First-principles data

crystal	case	functional	remark	result
the reaction SiH2Cl2* → SiH2Cl* + Cl* on Si-terminated tetragonal WSi2(112) precovered with 12.9 O per nm²	1.24 nm² cell	RPBE//rev-vdW-DF2	not checked against measurements; the surface itself rearranges; may include a further rebuilding of the surface	ΔrE for separately adsorbed species -0.06 eV
decomposition of SiHI2* to SiI2* + H* over silicon-terminated Mo3Si(110) with preadsorbed chlorine (4.4 atoms/nm²)	periodic surface cell of 1.35 square nanometres	rev-vdW-DF2	not checked against measurements; the layer rearranges into a higher form than its reference, and a lower one may exist	ΔrE for separately adsorbed species 0.18 eV
dissociation of adsorbed SiHCl into adsorbed SiH and Cl on Rh(100)	-	rev-vdW-DF2	not checked against measurements	ΔrE for separately adsorbed species -1.25 eV
dissociation step *CHCHCHCHCCH → *CHCHCH + *CHCCH on the (100) facet of HfN terminated by both Hf and N	-	r²SCAN+rVV10//rev-vdW-DF2	not checked against measurements	ΔrE for separately adsorbed species 0.23 eV
SiH2OC(CH3)(CHC(CH3)(O))* → SiH2* + acac* on Ir(100)	acac: acetylacetonate	RPBE//rev-vdW-DF2	not checked against measurements	ΔrE for separately adsorbed species -0.12 eV
hydrogen transfer to the surface (CH3CH(CH2)CH3* → CH3C(CH2)CH3* + H*) on θ-CuAl2(001) with Al termination and an initial N adatom density of 8.2 nm⁻²	periodic surface cell of 1.46 square nanometres	optB88-vdW//rev-vdW-DF2	not checked against measurements; the surface itself rearranges; the layer rearranges into a higher form than its reference, and a lower one may exist; the layer rearranges into a lower form than its reference; the layer has a lower arrangement that the search missed; the search may have missed a lower arrangement of the layer; may include a further rebuilding of the surface	ΔrE for separately adsorbed species -0.28 eV
the reaction NH* + O* → OH* + N* on Pt(111)	-	optB88-vdW//rev-vdW-DF2	not checked against measurements	ΔrE for separately adsorbed species 0.38 eV
the reaction Al(CH3)2Cl* → Al(CH3)2* + Cl* on Al/Ni-terminated NiAl(110) precovered with 22.4 Ni per nm²	0.94 nm² cell	RPBE//rev-vdW-DF2	this method puts whole depositions too far uphill; the surface itself rearranges; the program warned about an electronic state; the layer rearranges into a higher form than its reference, and a lower one may exist; an adsorbed state may be short-lived; the layer rearranges into a lower form than its reference	ΔrE for separately adsorbed species 0.24 eV
the reaction MoCp2* → Mo(cyclo[CCHCHCHCH])(Cp)* + H* on Si-terminated hexagonal MoSi2(10-11)	-	rev-vdW-DF2	this method puts whole depositions too far uphill; the surface itself rearranges	ΔrE for separately adsorbed species -0.19 eV
step AlI* → Al* + I* on the Al/Co-terminated CoAl(110) surface with a P precoverage of 5.5 nm⁻²	periodic surface cell of 0.91 square nanometres	r²SCAN+rVV10//rev-vdW-DF2	this method puts whole depositions too far uphill; the energy of spin polarization is rev-vdW-DF2's; the program warned about an electronic state; the slab's lower magnetic state isn't used	ΔrE for separately adsorbed species 0.75 eV
AlClF(ads) → AlF(ads) + Cl(ads) on RuAl(110) with mixed Al/Ru termination	-	rev-vdW-DF2	this method puts whole depositions too far uphill	ΔrE for separately adsorbed species -0.16 eV
the reaction Al(N(CH3)2)2F* → Al(N(CH3)2)2* + F* on Al-terminated Ni2Al3(10-11)	-	RPBE//rev-vdW-DF2	this method puts whole depositions too far uphill	ΔrE for separately adsorbed species 0.46 eV
the reaction SiHCl3* → SiHCl2* + Cl* on Si-terminated PtSi(011) (axes b < a < c) precovered with 5.1 F per nm²	1.58 nm² cell	optB88-vdW//rev-vdW-DF2	not checked against measurements; the surface itself rearranges; the layer rearranges into a higher form than its reference, and a lower one may exist	ΔrE for separately adsorbed species 0.10 eV
decomposition of surface-bound HCHO to surface-bound CH2 and O on Ru(0001) with 5.9 coadsorbed Cl atoms per nm²	periodic surface cell of 1.02 square nanometres	rev-vdW-DF2	not checked against measurements	ΔrE for separately adsorbed species -0.90 eV
the reaction NiCl2* + B* → NiCl* + BCl* on Ni(111)	-	rev-vdW-DF2	this method puts whole depositions too far uphill	ΔrE for separately adsorbed species -0.32 eV
TiSi2(131) surface step Ti(CH3)Cl(ad) → Ti(CH3)(ad) + Cl(ad) (Strukturbericht C54, Si/Ti-terminated, cell edges a < b < c)	-	r²SCAN+rVV10//rev-vdW-DF2	this method puts whole depositions too far uphill	ΔrE for separately adsorbed species 1.05 eV
bond cleavage in Ta(NH2)I5* yielding Ta(NH2)I4* + I* on ε-TaN(10-11) terminated by N atoms	-	RPBE//rev-vdW-DF2	this method puts whole depositions too far uphill	ΔrE for separately adsorbed species -3.02 eV
NH3* + O* ⟶ NH2* + OH* on the mixed Sc-Si termination of ScSi(010) with axes c < a < b	-	r²SCAN+rVV10//rev-vdW-DF2	not checked against measurements	ΔrE for separately adsorbed species -0.70 eV
alpha-cristobalite SiO2 (101) surface, single silanol coverage 4.9 /nm²	reaction O-ZnMe* + O3 → O-Zn(OOOMe)* (oxidant's insertion; following O-H* + ZnMe2 → O-ZnMe* + CH4; the grafted Zn is bonded to one O of the surface), 1.63 nm² simulation cell	ωB97M-V//r²SCAN+rVV10	not checked against measurements	reaction energy relative to the separated reactants -2.95 eV
unpassivated TiN(100) surface	etch step ClF3(g) → Cl (on 1 Ti) + 3 F (each on 1 Ti) (ClF3 breaking its Cl-F bond), in-plane supercell area: 1.16 nm2	r²SCAN+rVV10	not checked against measurements	reaction energy from the separated reactants to the product -13.80 eV
Si(110) surface with each topmost Si atom bonded to one F atom	etch step (*Si)SiF3 + F2(g) → *SiF + SiF4(g) (F2 breaking the last Si-Si back bond; once the site has reacted with 2 F2), lateral cell size: 1.25 nm²	RPBE//r²SCAN+rVV10	not checked against measurements; may include the relief of strain in an etched pit	relative energy of the separated products (separated reactants = 0) -9.61 eV
GeSe2 in the amorphous state	reaction Ge-Se + H2O → Ge-OH + H-Se of one molecule with one Ge-Se bond, representative scissile bond of 2.4 Å, attacked Ge center 4-fold coordinated by Se, departing Se 2-fold by Ge with a bond angle of 101°	r²SCAN on r²SCAN+rVV10 geometries	the same calculation in r2SCAN+rVV10 missed its lab check on reaction energies; a learned potential made the glass	energy of reaction from the separated gas molecule and glass, negative when energetically favored 0.64 eV
H-free amorphous silicon oxycarbide with 9 at.% C (Si42C10O64 model)	reaction Si-C + HCl → Si-Cl + H-C of one molecule with one Si-C bond, at a representative 1.89 Å Si–C bond, with the attacked Si coordinated by 2 O and 2 C, and the leaving C by 4 Si at 82°, 112° and 120° to that bond	r²SCAN+rVV10	this method missed its lab check on reaction energies; the glass is a bond-switching model	energy of reaction from the separated gas molecule and glass, negative when energetically favored 1.02 eV
La2Hf2O7 in the amorphous state	reaction Hf-O + NH3 → Hf-NH2 + H-O of one molecule with one Hf-O bond, at one 1.99 Å bond picked for a low product, with the attacked Hf bonded to 5 O, and the leaving O to 2 Hf and 2 La at angles of 95°, 124° and 127° to the bond	rev-vdW-DF2 on r²SCAN+rVV10 geometries	the same calculation in r2SCAN+rVV10 missed its lab check on reaction energies; a learned potential made the glass; other bonds change too; the search is unsure in glasses with a metal; the attacked bond doesn't fully break	energy of reaction from the separated gas molecule and glass, negative when energetically favored 0.23 eV
hydroxylated α-Al2O3(0001), with 15.3 bridging OH per nm²	reaction O-H* + FeCp2 → O-Fe(C5H5)* + CpH (first ligand exchange), 1.37 nm² cell	ωB97M-V//r²SCAN+rVV10	not checked against measurements; its electronic state is in doubt	reaction energy after desorption of the gaseous product, relative to the separated reactants 1.25 eV; reaction energy from separated reactants to separated products, best site found 0.98 eV; pre-desorption reaction energy, from separated reactants to adsorbed products 0.84 eV; ΔE_des of the gaseous product 0.41 eV
reaction I2* → 2 I* on Si-terminated MnP-type RhSi(011) (axes b < a < c) precovered with 8.8 Cl per nm²	periodic surface cell of 1.58 square nanometres	rev-vdW-DF2	not checked against measurements	ΔrE for separately adsorbed species -1.29 eV
fluorinated β-phase Ga2O3(010) with 11.6 F per square nanometre	ligand transfer F* + AlCl(CH3)2 → Cl* + AlF(CH3)2, which hands Cl to a top Ga atom (originally bonded to 3 F and 2 O; already with 2 Cl in place of as many F), in-plane supercell area: 1.37 nm2	ωB97M-V//r²SCAN+rVV10	not checked against measurements; other bonds change too; the ligand ends on another atom; the surface is metastable, as it has a lower form	reaction energy from the most stable bound state found to the separated products 2.27 eV
otherwise clean Si0.5Ge0.5(001)-2×1 with its in-plane lattice constant fixed to that of Si (strain −2.0%)	reaction SiH2* → SiH* + H* (decomposition of an adsorbed fragment; the group's H moves to a surface Si atom that is two bonds from its site) bridging the two atoms of one dimer (Si and Si), 2.36 nm² simulation cell	r²SCAN+rVV10	not checked against measurements; one random arrangement of the alloy; the path was followed in a higher electronic state	reaction energy 0.08 eV
Y2O3 in the amorphous state	reaction Y-O + H2 → Y-H + H-O of one molecule with one Y-O bond, lowest located in a site search for this bond type	PBE0-D3(BJ) on r²SCAN+rVV10 geometries	the same calculation in r2SCAN+rVV10 missed its lab check on reaction energies; a learned potential made the glass; the search is unsure in glasses with a metal; the attacked bond doesn't fully break	energy of reaction from the separated gas molecule and glass, negative when energetically favored -0.27 eV
fluorinated wurtzite ZnO(10-10), with 11.9 F per nm²	ligand transfer F* + MoO2Cl2 → Cl* + MoO2FCl, which hands Cl to a top Zn atom (originally bonded to 4 F and 1 O), 1.34 nm² cell	r²SCAN+rVV10	not checked against measurements; other bonds change too; the surface is metastable, as it has a lower form	reaction energy from the most stable bound state found to the separated products 1.13 eV
*SiI3N(C(CH3)(NCH3))(CH3) → *SiI2N(C(CH3)(NCH3))(CH3) + *I on CoSi2(110) (Co/Si-term.)	-	r²SCAN+rVV10//rev-vdW-DF2	not checked against measurements; a lower, chelated state may have been missed	ΔrE for separately adsorbed species -2.33 eV
Mo(cyclo[CCHCHCHCHCH])* → Mo* + cyclo[CCHCHCHCHCH]* on Mo(321) with 7.2 C/nm² preadsorbed	periodic surface cell of 1.11 square nanometres	RPBE//rev-vdW-DF2	this method puts whole depositions too far uphill; the surface itself rearranges; the layer rearranges into a higher form than its reference, and a lower one may exist	ΔrE for separately adsorbed species 0.13 eV